1. La2Si2O7 in non-crystalline form, reaction La-O + H2O → La-OH + H-O of one molecule with one La-O bond, single reaction site picked for a low TS: breaking bond 2.16 Å, first shell of attacked La 6 O, first shell of leaving O 3 La, angles to the bond at leaving atom 127° and 138°: r2SCAN+rVV10 (remark: not checked against measurements; a learned potential made the glass; other bonds change too; the search is unsure in glasses with a metal) energy of the unreacted molecule adjacent to the bond vs. the isolated molecule and guest-free glass -1.36 eV